Simulation summary

| Crystal | Case | Functional | Remark | Piezoelectric coefficient e33 [C m⁻²] |
|---|---|---|---|---|
| polar orthorhombic ZrO2 with Si substituting for 6.25% of the cations | (001) thin film under -3% epitaxial strain, equal biaxial, one Zr30Si2O64 SQS supercell, single-domain, Cartesian 1 along the longest lattice vector of the polar cell, 3 along +P with fluorite as the zero of polarization | PBEsol | not checked against measurements; functionals disagree widely | 0.09 |
| Y,Ge-codoped polar orthorhombic (Pca2_1) ZrO2 with Y on 12.5% and Ge on 6.25% of the cation sites and compensating vacancies on 3.12% of the O sites | mechanically free, single Zr26Y4Ge2O62 SQS, monodomain, long axis as 1, polarization as 3, sign of P taken from the fluorite reference | HSE06 | not checked against measurements; the polar phase is strongly distorted; functionals disagree widely | -0.52 |